Calculated properties

Compound  Space group  Case  Method  Remark  Result
Ge3Si  C2/m  +1.6% biaxial strain in the (100) plane  GFN1-xTB (tight binding)  without LO-TO splitting  top zone-centre optical mode 359 cm-1
ordered AlP$_{0.5}$As$_{0.5}$  R3m  +1.5% uniaxial deformation along [0001]  r2SCAN+D4  -  cell volume per atom 21.6 Å³/atom
ordered HgSe$_{0.5}$Te$_{0.5}$  P3m1  in the unit cell of Cd$_2$SeTe  Stillinger-Weber (force field)  -  C$_{44}$ 14.61 GPa; ν$_{VRH}$ 0.346; isotropic aggregate V$_P$ 2.881 km s⁻¹; transverse sound velocity v$_t$ of the polycrystalline aggregate 1.396 km s⁻¹; elastic Debye temperature θ$_D$ 149.2 K
CdGeI$_4$  -  two-dimensional (2D) nanosheet  DFT-PBEsol  -  E$_{form}$ -0.66 eV atom⁻¹